Calculated properties

BaMgCu2 [R-3m, rhombohedral] / TM / average DOS within approximately ±0.2 eV of the Fermi level: 0.593 states/eV per atom / average Fermi velocity: 5.170 10⁵ m/s
Ti2Ni2Sn(1 0 0) [P42/mnm, tetragonal], 10.1-Å-thick slab / r²SCAN / average DOS within approximately ±0.2 eV of the Fermi level: 0.725 states/eV per atom
SrMnSb2(1 0 1) [P4/nmm, tetragonal], 4.1-Å-thick slab / r²SCAN (remark: not the ground state) / average DOS within approximately ±0.2 eV of the Fermi level: 0.324 states/eV per atom / spin polarisation in the vicinity of the Fermi level: -1.63 % / maximum local spin moment: 3.775 μB
Nb5VW4 [P4/mmm, tetragonal] / vdW-DF3-opt1 / average DOS within approximately ±0.2 eV of the Fermi level: 0.861 states/eV per atom
Mg8Bi [I4/mmm, tetragonal] / HSE06 / average DOS within approximately ±0.2 eV of the Fermi level: 0.353 states/eV per atom
TaPtSe2Te2 [Pm, monoclinic], 2D form, 2 ML / rev-vdW-DF2 (remark: doubtful: the average over energy may be far from the value at the Fermi level itself, and can even change the other way) / average DOS within approximately ±0.2 eV of the Fermi level: 0.566 states/eV per atom
Sc3Ir2Ga4, slab cut parallel to the (001) plane, roughly 14 angstroms thick, using the ordered phase's crystallographic axes, outermost gallium atoms replaced by lead / PBEsol / average DOS within approximately ±0.2 eV of the Fermi level: 0.416 states/eV per atom
Ba2Pd6CuP [R-3m, rhombohedral] / LDA / average DOS within approximately ±0.2 eV of the Fermi level: 0.270 states/eV per atom
PdAuIn2(1 1 0) [P4/mmm, tetragonal], 9.4-Å-thick slab / HSE06 / average DOS within approximately ±0.2 eV of the Fermi level: 0.296 states/eV per atom
YCo2Ga2(1 0 0) [I4/mmm, tetragonal], 8.0-Å-thick slab / LDA / average DOS within approximately ±0.2 eV of the Fermi level: 1.134 states/eV per atom
Sc8InS4(1 0 1) [I4/m, tetragonal], 3.4-Å-thick slab / HSE06 / average DOS within approximately ±0.2 eV of the Fermi level: 0.514 states/eV per atom
SrZn2Al5(0 1 0) [Immm, orthorhombic], 7.3-Å-thick slab / r²SCAN (remark: doubtful) / average DOS within approximately ±0.2 eV of the Fermi level: 0.469 states/eV per atom
Au6GeBi2 [P-3m1], (0001) surface, 12.3 Å film / r²SCAN (remark: doubtful) / average DOS within approximately ±0.2 eV of the Fermi level: 0.316 states/eV per atom
Ba2Cu4Zn5(1 0 0) [C2/m, monoclinic], 5.1-Å-thick slab / optPBE-vdW / average DOS within approximately ±0.2 eV of the Fermi level: 0.611 states/eV per atom
YbIn3(1 1 1) [Pm-3m, cubic], 7.9-Å-thick slab / HISS / average DOS within approximately ±0.2 eV of the Fermi level: 0.474 states/eV per atom
WTiO4, slab cut parallel to the (110) plane, thickness ≈ 7 Å, indexed as {100} in the underlying tetragonal cell / WC / average DOS within approximately ±0.2 eV of the Fermi level: 0.334 states/eV per atom
Hf2TaS4Se2 [C2/m, monoclinic], 2D form, 2 ML / SCAN+rVV10 / average DOS within approximately ±0.2 eV of the Fermi level: 0.330 states/eV per atom
MgVN2(11-20) [R-3m, rhombohedral], 7.2-Å-thick slab / SCAN+rVV10 / average DOS within approximately ±0.2 eV of the Fermi level: 0.213 states/eV per atom / spin polarisation in the vicinity of the Fermi level: 65.15 % / maximum local spin moment: 1.017 μB
Ba2AuN2 [C2/c, monoclinic] / vdW-DF3-opt1 / average DOS within approximately ±0.2 eV of the Fermi level: 0.621 states/eV per atom
MgW4Ir5(1 1 0) [P4/mmm, tetragonal], 7.9-Å-thick slab / HSE06 / average DOS within approximately ±0.2 eV of the Fermi level: 0.636 states/eV per atom
Zr4NS, slab cut parallel to the (110) plane, ~8 Å thick ({100} of the parent tetragonal lattice), outermost S replaced by O / HISS+SOC / average DOS within approximately ±0.2 eV of the Fermi level: 0.566 states/eV per atom
PtGaSi, slab cut parallel to the (101) plane, film thickness ~10 Å, plane indexed on the ordered lattice / r²SCAN (remark: doubtful) / average DOS within approximately ±0.2 eV of the Fermi level: 0.448 states/eV per atom
ZrAuGe2(1 0 1) [P4/nmm, tetragonal], 14.4-Å-thick slab / HSE06 (remark: doubtful) / average DOS within approximately ±0.2 eV of the Fermi level: 0.334 states/eV per atom
Li2OsCl6 [R-3, rhombohedral], 2D form, number of layers: 1 / TM / average DOS within approximately ±0.2 eV of the Fermi level: 0.649 states/eV per atom / spin polarisation in the vicinity of the Fermi level: -100 % / maximum local spin moment: 1.479 μB